First-principles data

Ca₂AuBi [P4/mmm, tetragonal]
functional: r²SCAN+rVV10
free-carrier plasma energy without interband screening: 6.18 eV
minimum unscreened plasma energy over polarizations: 3.33 eV
lowest plasmon frequency: 11.57 eV
localised surface plasmon Q factor (−ε1/ε2) for 633 nm light: 0.12
solar absorptance of an opaque sample: 31 %
daylight transmission at 10 nm thickness: 37 %

MgNi₂H₃ [Cmce, orthorhombic]
functional: r²SCAN
free-carrier plasma energy without interband screening: 4.03 eV
minimum unscreened plasma energy over polarizations: 3.37 eV
lowest plasmon frequency: 18.88 eV
solar absorptance of an opaque sample: 60 %
daylight transmission at 10 nm thickness: 54 %
hyperbolic window width: 0.00 eV

BaRh₂In₂ [P4/nmm, tetragonal]
functional: r²SCAN
free-carrier plasma energy without interband screening: 2.97 eV
minimum unscreened plasma energy over polarizations: 2.12 eV
lowest plasmon frequency: 10.51 eV
localised surface plasmon Q factor (−ε1/ε2) for 633 nm light: 0.30
solar absorptance of an opaque sample: 39 %
daylight transmission at 10 nm thickness: 29 %

Sr2PdAu7 [P-4m2]
functional: r²SCAN
free-carrier plasma energy without interband screening: 4.03 eV
localised surface plasmon Q factor (−ε1/ε2) for 633 nm light: 0.06
solar absorptance of an opaque sample: 43 %
daylight transmission at 10 nm thickness: 35 %
hyperbolic window width: 0.00 eV
absorptive part ε2 of the interband dielectric function averaged from 800 to 2500 nm: 30

La₂NiRh₃As₄ [P-4m2, tetragonal]
functional: r²SCAN
free-carrier plasma energy without interband screening: 3.44 eV
minimum unscreened plasma energy over polarizations: 2.24 eV
lowest plasmon frequency: 16.28 eV
solar absorptance of an opaque sample: 46 %
daylight transmission at 10 nm thickness: 36 %
hyperbolic window width: 0.00 eV

ZrTa₃N₆ [P2₁/m, monoclinic]
functional: r²SCAN
free-carrier plasma energy without interband screening: 1.89 eV
minimum unscreened plasma energy over polarizations: 1.30 eV
lowest plasmon frequency: 16.14 eV
solar absorptance of an opaque sample: 67 %
daylight transmission at 10 nm thickness: 53 %
hyperbolic window width: 0.00 eV

Sc3AuN [Imma]
functional: r²SCAN
free-carrier plasma energy without interband screening: 2.82 eV
minimum unscreened plasma energy over polarizations: 2.65 eV
lowest plasmon frequency: 13.09 eV
solar absorptance of an opaque sample: 57 %
daylight transmission at 10 nm thickness: 36 %
hyperbolic window width: 0.00 eV

BaPt₂Ge [Pnma, orthorhombic]
functional: r²SCAN
free-carrier plasma energy without interband screening: 2.59 eV
minimum unscreened plasma energy over polarizations: 1.89 eV
lowest plasmon frequency: 12.01 eV
localised surface plasmon Q factor (−ε1/ε2) for 633 nm light: 0.02
solar absorptance of an opaque sample: 46 %
daylight transmission at 10 nm thickness: 26 %